Relaxed structures from a DFT study of HCHO adsorbed on Ru(0001) precovered with 1.3 dmpd per nm²

They can include metastable forms and reference structures, such as a clean host or a free molecule. Learned potentials proposed many of the starting structures, and made any amorphous part.

A slab (C15H24ORu100), relaxed in rev-vdW-DF2 with the first 50 atoms held:
140
Lattice="13.5531 0 0 -6.7765 11.7373 0 0 0 25" pbc="T T F"
Ru 0 1.565 6
Ru 2.711 1.565 6
Ru 5.421 1.565 6
Ru 8.132 1.565 6
Ru 10.842 1.565 6
Ru -1.355 3.912 6
Ru 1.355 3.912 6
Ru 4.066 3.912 6
Ru 6.777 3.912 6
Ru 9.487 3.912 6
Ru -2.711 6.26 6
Ru 0 6.26 6
Ru 2.711 6.26 6
Ru 5.421 6.26 6
Ru 8.132 6.26 6
Ru -4.066 8.607 6
Ru -1.355 8.607 6
Ru 1.355 8.607 6
Ru 4.066 8.607 6
Ru 6.776 8.607 6
Ru -5.421 10.955 6
Ru -2.711 10.955 6
Ru 0 10.955 6
Ru 2.711 10.955 6
Ru 5.421 10.955 6
Ru 1.355 0.782 8.138
Ru 4.066 0.782 8.138
Ru 6.777 0.782 8.138
Ru 9.487 0.782 8.138
Ru 12.198 0.782 8.138
Ru 0 3.13 8.138
Ru 2.711 3.13 8.138
Ru 5.421 3.13 8.138
Ru 8.132 3.13 8.138
Ru 10.843 3.13 8.138
Ru -1.355 5.477 8.138
Ru 1.355 5.477 8.138
Ru 4.066 5.477 8.138
Ru 6.777 5.477 8.138
Ru 9.487 5.477 8.138
Ru -2.711 7.825 8.138
Ru 0 7.825 8.138
Ru 2.711 7.825 8.138
Ru 5.421 7.825 8.138
Ru 8.132 7.825 8.138
Ru -4.066 10.172 8.138
Ru -1.355 10.172 8.138
Ru 1.355 10.172 8.138
Ru 4.066 10.172 8.138
Ru 6.777 10.172 8.138
Ru 5.43 1.562 10.228
Ru 1.357 3.916 10.248
Ru 9.494 3.911 10.244
Ru -4.061 8.619 10.233
Ru 2.713 10.941 10.243
Ru 0.002 1.565 10.287
Ru 2.721 1.565 10.264
Ru 8.137 1.552 10.281
Ru 10.837 1.559 10.276
Ru -1.363 3.91 10.281
Ru 4.053 3.904 10.278
Ru 6.777 3.925 10.289
Ru -2.722 6.255 10.281
Ru -0.003 6.263 10.279
Ru 2.705 6.256 10.277
Ru 5.415 6.261 10.278
Ru 8.131 6.269 10.263
Ru -1.346 8.605 10.277
Ru 1.353 8.606 10.276
Ru 4.066 8.61 10.286
Ru 6.778 8.604 10.266
Ru -5.418 10.951 10.274
Ru -2.718 10.96 10.279
Ru -0.001 10.956 10.276
Ru 5.415 10.951 10.278
Ru 1.334 0.739 12.346
Ru 6.76 0.782 12.331
Ru 12.235 0.798 12.324
Ru 5.429 3.145 12.334
Ru 8.123 3.109 12.337
Ru -1.348 5.509 12.32
Ru 4.102 5.506 12.333
Ru 6.733 5.48 12.345
Ru -2.684 7.829 12.346
Ru 0.005 7.823 12.335
Ru 2.715 7.782 12.329
Ru 5.388 7.837 12.327
Ru -4.085 10.171 12.336
Ru -1.341 10.153 12.32
Ru 6.755 10.188 12.325
Ru 4.077 0.749 12.431
Ru 9.48 0.771 12.37
Ru -0.036 3.131 12.361
Ru 10.885 3.104 12.352
Ru 1.343 5.515 12.366
Ru 8.114 7.843 12.42
Ru 1.317 10.139 12.377
Ru 4.106 10.142 12.382
Ru 2.694 3.164 12.468
Ru 9.507 5.438 12.462
C 2.703 10.938 14.035
C 5.205 1.637 14.129
C 9.439 3.832 14.073
C 1.318 3.897 14.098
C -4.158 8.326 14.157
H 5.326 2.765 14.267
H 0.375 3.301 14.349
H 8.443 3.293 14.292
C 8.346 6.033 14.344
H -3.12 7.871 14.285
O 9.457 0.486 14.4
C 2.7 1.875 14.375
H 1.786 10.32 14.361
H 3.636 10.352 14.37
C 3.92 1.075 14.547
H 1.761 1.283 14.523
H 10.257 3.166 14.456
H 1.168 4.952 14.457
H 7.358 5.512 14.472
C 8.259 7.488 14.531
H 6.097 1.142 14.567
C 2.572 3.303 14.582
C 9.516 5.208 14.578
H -4.155 9.333 14.608
H 3.525 5.147 15.188
H -1.969 5.172 15.205
H 6.234 7.526 15.289
H 7.048 9.107 15.303
H -2.096 10.936 15.324
C 3.41 4.108 15.542
C 7.201 8.029 15.459
H -3.859 11.174 15.526
C -2.881 11.678 15.539
C -2.946 5.539 15.563
H 4.409 3.687 15.704
H -2.858 6.612 15.766
H 2.901 4.137 16.523
H 10.387 5.036 16.523
H 7.492 7.863 16.514
H 4.054 0.327 16.563

A slab (C15H24ORu100), relaxed in rev-vdW-DF2 with the first 50 atoms held:
140
Lattice="13.5531 0 0 -6.7765 11.7373 0 0 0 25" pbc="T T F"
Ru 0 1.565 6
Ru 2.711 1.565 6
Ru 5.421 1.565 6
Ru 8.132 1.565 6
Ru 10.842 1.565 6
Ru -1.355 3.912 6
Ru 1.355 3.912 6
Ru 4.066 3.912 6
Ru 6.777 3.912 6
Ru 9.487 3.912 6
Ru -2.711 6.26 6
Ru 0 6.26 6
Ru 2.711 6.26 6
Ru 5.421 6.26 6
Ru 8.132 6.26 6
Ru -4.066 8.607 6
Ru -1.355 8.607 6
Ru 1.355 8.607 6
Ru 4.066 8.607 6
Ru 6.776 8.607 6
Ru -5.421 10.955 6
Ru -2.711 10.955 6
Ru 0 10.955 6
Ru 2.711 10.955 6
Ru 5.421 10.955 6
Ru 1.355 0.782 8.138
Ru 4.066 0.782 8.138
Ru 6.777 0.782 8.138
Ru 9.487 0.782 8.138
Ru 12.198 0.782 8.138
Ru 0 3.13 8.138
Ru 2.711 3.13 8.138
Ru 5.421 3.13 8.138
Ru 8.132 3.13 8.138
Ru 10.843 3.13 8.138
Ru -1.355 5.477 8.138
Ru 1.355 5.477 8.138
Ru 4.066 5.477 8.138
Ru 6.777 5.477 8.138
Ru 9.487 5.477 8.138
Ru -2.711 7.825 8.138
Ru 0 7.825 8.138
Ru 2.711 7.825 8.138
Ru 5.421 7.825 8.138
Ru 8.132 7.825 8.138
Ru -4.066 10.172 8.138
Ru -1.355 10.172 8.138
Ru 1.355 10.172 8.138
Ru 4.066 10.172 8.138
Ru 6.777 10.172 8.138
Ru 5.418 1.572 10.249
Ru -0.015 1.566 10.268
Ru 2.72 1.559 10.266
Ru 8.13 1.566 10.272
Ru 10.849 1.565 10.279
Ru -1.364 3.919 10.283
Ru 1.352 3.913 10.273
Ru 4.068 3.902 10.269
Ru 6.775 3.914 10.288
Ru 9.478 3.919 10.271
Ru -2.707 6.255 10.258
Ru -0.005 6.264 10.293
Ru 2.702 6.253 10.269
Ru 5.415 6.255 10.285
Ru 8.131 6.258 10.275
Ru -4.061 8.614 10.274
Ru -1.35 8.607 10.277
Ru 1.352 8.603 10.274
Ru 4.063 8.608 10.28
Ru 6.771 8.608 10.268
Ru 2.709 10.945 10.282
Ru 5.432 10.943 10.259
Ru -5.415 10.951 10.257
Ru -2.704 10.955 10.271
Ru 0.001 10.95 10.273
Ru 1.345 0.78 12.327
Ru 9.436 0.778 12.315
Ru -0.01 3.129 12.333
Ru 5.437 3.168 12.347
Ru 1.343 5.51 12.334
Ru 4.066 5.504 12.332
Ru 6.72 5.479 12.333
Ru 0.01 7.824 12.343
Ru 2.71 7.822 12.338
Ru 5.413 7.785 12.328
Ru 1.381 10.14 12.333
Ru -4.098 10.173 12.322
Ru 4.068 0.734 12.434
Ru 6.783 0.74 12.355
Ru 12.179 0.723 12.358
Ru 2.681 3.142 12.408
Ru 8.098 3.112 12.351
Ru 10.842 3.102 12.421
Ru -1.314 5.483 12.355
Ru 9.441 5.497 12.44
Ru 8.133 7.849 12.355
Ru -2.713 7.854 12.36
Ru -1.323 10.149 12.357
Ru 6.819 10.147 12.388
Ru 4.062 10.198 12.38
C 5.476 0.066 14.129
C -4.01 7.038 14.128
O 4.861 11.271 14.069
C 1.584 2.315 14.164
C 9.543 2.524 14.152
H 1.483 1.195 14.298
H 8.508 2.974 14.297
C 6.049 10.55 14.342
H 6.412 0.679 14.36
C 4.092 2.12 14.353
C 10.607 4.809 14.364
H -3.01 7.533 14.364
H 5.033 2.712 14.497
C 2.87 2.904 14.531
H -1.965 5.326 14.519
H 8.73 7.684 14.536
C 4.214 0.69 14.557
H 9.544 1.505 14.591
H 0.704 2.808 14.609
C 10.675 3.357 14.552
C 9.433 5.636 14.561
H -1.152 10.784 14.552
H 5.819 9.614 14.882
H 6.757 11.171 14.92
H -3.622 10.63 15.142
H 2.054 4.785 15.228
H 7.351 5.683 15.151
H 11.928 1.764 15.327
H 3.83 4.702 15.254
C 2.909 4.119 15.421
C 11.673 2.812 15.54
H -0.963 3.421 15.544
C 8.319 5.304 15.523
C -3.408 11.641 15.531
H 8.215 4.231 15.718
H 2.416 0.389 15.774
H 2.885 3.817 16.485
H 8.526 5.797 16.491
H -2.848 11.526 16.477
H 11.247 2.862 16.56

A slab (C15H24ORu100), relaxed in rev-vdW-DF2 with the first 50 atoms held:
140
Lattice="13.5531 0 0 -6.7765 11.7373 0 0 0 25" pbc="T T F"
Ru 0 1.565 6
Ru 2.711 1.565 6
Ru 5.421 1.565 6
Ru 8.132 1.565 6
Ru 10.842 1.565 6
Ru -1.355 3.912 6
Ru 1.355 3.912 6
Ru 4.066 3.912 6
Ru 6.777 3.912 6
Ru 9.487 3.912 6
Ru -2.711 6.26 6
Ru 0 6.26 6
Ru 2.711 6.26 6
Ru 5.421 6.26 6
Ru 8.132 6.26 6
Ru -4.066 8.607 6
Ru -1.355 8.607 6
Ru 1.355 8.607 6
Ru 4.066 8.607 6
Ru 6.776 8.607 6
Ru -5.421 10.955 6
Ru -2.711 10.955 6
Ru 0 10.955 6
Ru 2.711 10.955 6
Ru 5.421 10.955 6
Ru 1.355 0.782 8.138
Ru 4.066 0.782 8.138
Ru 6.777 0.782 8.138
Ru 9.487 0.782 8.138
Ru 12.198 0.782 8.138
Ru 0 3.13 8.138
Ru 2.711 3.13 8.138
Ru 5.421 3.13 8.138
Ru 8.132 3.13 8.138
Ru 10.843 3.13 8.138
Ru -1.355 5.477 8.138
Ru 1.355 5.477 8.138
Ru 4.066 5.477 8.138
Ru 6.777 5.477 8.138
Ru 9.487 5.477 8.138
Ru -2.711 7.825 8.138
Ru 0 7.825 8.138
Ru 2.711 7.825 8.138
Ru 5.421 7.825 8.138
Ru 8.132 7.825 8.138
Ru -4.066 10.172 8.138
Ru -1.355 10.172 8.138
Ru 1.355 10.172 8.138
Ru 4.066 10.172 8.138
Ru 6.777 10.172 8.138
Ru 1.361 8.597 10.236
Ru 6.781 8.609 10.225
Ru -2.721 10.956 10.25
Ru -0.003 1.579 10.27
Ru 2.704 1.573 10.265
Ru 5.416 1.559 10.291
Ru 8.135 1.562 10.273
Ru 10.84 1.56 10.276
Ru -1.345 3.918 10.266
Ru 1.352 3.911 10.263
Ru 4.069 3.916 10.284
Ru 6.784 3.909 10.252
Ru 9.485 3.906 10.282
Ru -0.008 6.245 10.283
Ru -2.71 6.264 10.269
Ru 2.716 6.258 10.289
Ru 5.428 6.27 10.265
Ru 8.119 6.252 10.285
Ru -4.057 8.612 10.277
Ru -1.357 8.616 10.278
Ru 4.067 8.6 10.266
Ru 0.008 10.946 10.26
Ru 5.429 10.944 10.275
Ru -5.43 10.953 10.278
Ru 2.705 10.953 10.275
Ru 12.191 0.732 12.324
Ru 1.313 0.806 12.32
Ru 6.797 0.768 12.334
Ru 9.507 0.793 12.326
Ru 2.696 3.129 12.331
Ru 1.386 5.473 12.327
Ru 4.027 5.477 12.347
Ru 9.5 5.504 12.317
Ru -2.721 7.785 12.32
Ru 0.012 7.82 12.339
Ru 2.712 7.816 12.33
Ru 8.167 7.826 12.341
Ru 4.072 10.193 12.316
Ru 6.778 10.193 12.344
Ru 4.026 0.821 12.359
Ru 0.006 3.089 12.408
Ru 5.405 3.101 12.356
Ru 8.155 3.087 12.362
Ru 10.86 3.111 12.373
Ru -1.353 5.509 12.389
Ru 5.407 7.852 12.44
Ru -4.093 10.175 12.354
Ru 1.389 10.175 12.426
Ru 6.809 5.435 12.473
Ru -1.399 10.18 12.459
C -1.256 3.584 14.124
C 6.767 3.863 14.099
C 6.755 8.364 14.131
C -2.781 11.021 14.082
H 11.155 3.209 14.215
C 1.152 8.841 14.178
H 4.025 0.404 14.33
H 5.773 3.354 14.347
O -1.149 4.918 14.324
H 7.802 7.911 14.255
H 0.245 8.161 14.295
C -0.34 10.87 14.343
H 7.601 3.194 14.449
C 5.721 6.067 14.379
H -3.768 10.624 14.449
H 6.46 0.251 14.464
H 4.739 5.551 14.528
C 0.973 10.244 14.535
C 6.892 5.242 14.585
C 5.641 7.521 14.556
H 2.021 8.341 14.635
H 6.769 9.376 14.583
C -1.631 10.253 14.575
H -0.763 2.959 14.897
H 8.983 5.173 15.149
H -2.689 8.463 15.17
H 8.698 0.284 15.31
H 2.97 10.592 15.305
H 4.465 9.116 15.417
C 8.023 5.569 15.526
H 3.714 7.495 15.53
C -1.889 9.127 15.543
C 1.938 10.93 15.469
C 4.665 8.047 15.574
H 8.141 6.645 15.701
H -1.005 8.512 15.744
H 7.825 5.095 16.504
H -2.223 9.553 16.507
H 1.663 10.733 16.523
H 5.074 7.918 16.594

A slab (C15H24ORu100), relaxed in rev-vdW-DF2 with the first 50 atoms held:
140
Lattice="13.5531 0 0 -6.7765 11.7373 0 0 0 25" pbc="T T F"
Ru 0 1.565 6
Ru 2.711 1.565 6
Ru 5.421 1.565 6
Ru 8.132 1.565 6
Ru 10.842 1.565 6
Ru -1.355 3.912 6
Ru 1.355 3.912 6
Ru 4.066 3.912 6
Ru 6.777 3.912 6
Ru 9.487 3.912 6
Ru -2.711 6.26 6
Ru 0 6.26 6
Ru 2.711 6.26 6
Ru 5.421 6.26 6
Ru 8.132 6.26 6
Ru -4.066 8.607 6
Ru -1.355 8.607 6
Ru 1.355 8.607 6
Ru 4.066 8.607 6
Ru 6.776 8.607 6
Ru -5.421 10.955 6
Ru -2.711 10.955 6
Ru 0 10.955 6
Ru 2.711 10.955 6
Ru 5.421 10.955 6
Ru 1.355 0.782 8.138
Ru 4.066 0.782 8.138
Ru 6.777 0.782 8.138
Ru 9.487 0.782 8.138
Ru 12.198 0.782 8.138
Ru 0 3.13 8.138
Ru 2.711 3.13 8.138
Ru 5.421 3.13 8.138
Ru 8.132 3.13 8.138
Ru 10.843 3.13 8.138
Ru -1.355 5.477 8.138
Ru 1.355 5.477 8.138
Ru 4.066 5.477 8.138
Ru 6.777 5.477 8.138
Ru 9.487 5.477 8.138
Ru -2.711 7.825 8.138
Ru 0 7.825 8.138
Ru 2.711 7.825 8.138
Ru 5.421 7.825 8.138
Ru 8.132 7.825 8.138
Ru -4.066 10.172 8.138
Ru -1.355 10.172 8.138
Ru 1.355 10.172 8.138
Ru 4.066 10.172 8.138
Ru 6.777 10.172 8.138
Ru 2.717 1.566 10.236
Ru 6.766 3.915 10.25
Ru 0.012 1.551 10.255
Ru 5.419 1.568 10.283
Ru 8.132 1.578 10.267
Ru 10.852 1.566 10.269
Ru -1.353 3.904 10.275
Ru 1.354 3.906 10.296
Ru 4.071 3.916 10.288
Ru 9.479 3.908 10.266
Ru -2.717 6.263 10.272
Ru -0.003 6.262 10.276
Ru 2.712 6.26 10.269
Ru 5.412 6.261 10.273
Ru 8.126 6.262 10.276
Ru -4.062 8.608 10.278
Ru -1.353 8.61 10.278
Ru 1.349 8.617 10.263
Ru 4.061 8.615 10.274
Ru 6.78 8.604 10.28
Ru 2.719 10.944 10.261
Ru 5.42 10.943 10.285
Ru -5.425 10.954 10.266
Ru -2.713 10.956 10.274
Ru 0.006 10.957 10.276
Ru 4.084 0.763 12.332
Ru 6.761 0.769 12.336
Ru 9.489 0.789 12.329
Ru -1.376 5.496 12.319
Ru 1.358 5.471 12.335
Ru 4.061 5.469 12.325
Ru 9.51 5.517 12.316
Ru -2.716 7.833 12.341
Ru 5.454 7.811 12.33
Ru 8.137 7.831 12.34
Ru -4.055 10.148 12.331
Ru 6.774 10.133 12.33
Ru -1.406 10.176 12.331
Ru 1.385 0.751 12.43
Ru 12.191 0.762 12.35
Ru 2.729 3.14 12.36
Ru 5.4 3.12 12.378
Ru 8.146 3.142 12.387
Ru -0.051 3.159 12.417
Ru 10.848 3.162 12.352
Ru 6.76 5.523 12.378
Ru -0.033 7.801 12.355
Ru 2.713 7.795 12.406
Ru 1.319 10.207 12.445
Ru 4.112 10.164 12.352
C 6.809 3.928 14.047
C 8.223 0 14.116
C 2.268 1.705 14.234
C -0.285 1.815 14.206
C 1.45 7.244 14.175
H 9.226 0.512 14.317
H 12.388 1.065 14.264
H 2.347 2.836 14.312
H 0.423 7.702 14.321
O 7.916 3.284 14.419
C 11.331 3.348 14.45
H 5.821 3.426 14.364
H 6.748 5.03 14.374
C 2.534 9.518 14.354
H 7.422 0.655 14.528
C 0.977 1.107 14.512
C 2.602 8.067 14.531
H 3.522 10.035 14.489
C -0.75 3.139 14.558
H 1.454 6.231 14.616
C 1.366 10.346 14.578
H 3.127 1.234 14.734
H 10.723 2.544 14.903
H 11.009 4.314 14.865
H 3.828 6.42 15.213
H 4.647 8.002 15.237
H -0.707 10.374 15.199
H 6.813 11.028 15.229
C 3.683 7.495 15.411
H -4.971 11.055 15.415
H 1.082 3.942 15.469
H -0.321 5.046 15.467
C -5.879 11.674 15.466
C -0.011 3.994 15.562
C 0.27 10.013 15.56
H 0.183 8.942 15.773
H 0.777 0.3 16.504
H 3.418 7.62 16.478
H 0.487 10.524 16.516
H -0.282 3.666 16.584
